formula; symmetry; system; functional; remark; result
the gas-phase dissociation GeCl3(OPh)⁻ → GeCl2(OPh)⁻ + Cl; -; -; ωB97M-V//ωB97X-D3(BJ); not checked against measurements; dissociation energy at 0 K 1.83 eV
polar orthorhombic Pca2₁ Hf₀.₅Zr₀.₅O₂ with La on an Hf site paired with a vacant O site at the 180° domain wall on (100); -; unchanged tetragonal pattern, no offset of the polar layers, alternating (001) cation layers, defect complex of charge +1 at (0, 0, 0) and (0.25, -0.25, -0.25) in the nonpolar parent's unit cell, 3-coordinated O site, one complex per 51 Å² of domain wall; HSE06 on r²SCAN+rVV10 geometries; "not checked against measurements; uncorrected for its images' field, which can attract the wall"; size of its energy difference between the two domains 0.669 eV
Ir; Fm3̄m, #225; suspended (110)-oriented film, 1.77 nm in thickness,, 13 ML thick; r²SCAN; not checked against measurements; "excess energy over the bulk crystal (0 K) 0.313 eV/atom; excess energy per nominal surface area (0 K) 3.11 J/m²"
amorphous La2O3 on amorphous SiO2; -; "O atom (bonded to 2 Si at 1.64 to 1.66 Å and 1 La at 2.78 Å; 0.5 Å into the amorphous SiO2 from the interface) in a stack"; HSE06; one small model of the interface; intrinsic-atomic-orbital (IAO) charge of O (ground state) -0.90 e
reaction Si(SiH₃)F₃(g) → SiF₃(g) + SiH₃(g); -; -; PBE0-D3(BJ)//ωB97X-D3(BJ); not checked against measurements; bond dissociation energy at 0 K 3.42 eV
amorphous 2:1:3 indium-gallium-zinc oxide; -; "Zn atom (bonded to 4 O; 3.85 Å from the defect) at an O vacancy (charge +2; the missing O was bonded to 1 In, 1 Ga and 2 Zn; nearest metals Zn at 2.1 Å, Zn at 2.1 Å, In at 2.4 Å, Ga at 2.6 Å and In at 3.0 Å)"; r²SCAN; "not checked against measurements; a learned potential made the glass; without the cell's charged background, about 0.2 eV higher per unit of positive charge; with the core hole its sign may differ"; "initial-state Zn 1s binding-energy shift (relative to its element's mean in the defect-free film) 0.26 eV; initial-state Zn 1s binding-energy shift (relative to the same atom without the defect) -0.01 eV"
reaction TiCp(NH)Cl2* → TiCpNCl2* + H* on N/Ti-terminated TiN(100); -; -; harmonic transition-state theory on optB88-vdW//rev-vdW-DF2; the same calculation in rev-vdW-DF2 missed its lab check on barriers; "log10 of the forward rate constant in s⁻¹ (200 °C) 2.4; log10 of the forward rate constant in s⁻¹ (300 °C) 4.3; log10 of the forward rate constant in s⁻¹ (400 °C) 5.5; log10 of the backward rate constant in s⁻¹ (300 °C, per site at unit coverages) 7.5"
Pd; Fm-3m; slip by 1/2[110] on (001); PBEsol on r²SCAN geometries; not checked against measurements; unstable stacking fault energy (relaxed only along the normal) 828 mJ/m²